Calculations on 2H-WS2 (P63/mmc) with V on 3.12% of the W sites (5.7×10²⁰ cm⁻³) (bulk layered crystal, periodic array of neutral dopants, at the undoped r2SCAN+rVV10 lattice, no spin-orbit coupling) with r2SCAN on r2SCAN+rVV10 geometries (remark: not checked against measurements) yield a shift of the valence band edge on doping (aligned at the host's cores) of 0.073 eV, a spectral weight kept by the valence band edge of 97 %, a share of the valence band edge on V of 6.4 %, a shift of the conduction band edge on doping (aligned at the host's cores) of 0.031 eV, a spectral weight kept by the conduction band edge of 99 % and a share of the conduction band edge on V of 3.1 %.

With HSE06 on r2SCAN geometries, we obtain for BAs:Te (F-43m, [Te] = 1.1×10²¹ cm⁻³, 3.12% of the As sublattice) (periodic array of neutral dopants, at the undoped r2SCAN lattice, no spin-orbit coupling) (remark: not checked against measurements) a shift of the valence band edge on doping (aligned at the host's cores) of -0.051 eV, a spectral weight kept by the valence band edge of 100 %, a share of the valence band edge on Te of 2.1 %, a shift of the conduction band edge on doping (aligned at the host's cores) of -0.113 eV, a spectral weight kept by the conduction band edge of 99 % and a share of the conduction band edge on Te of 6.7 %.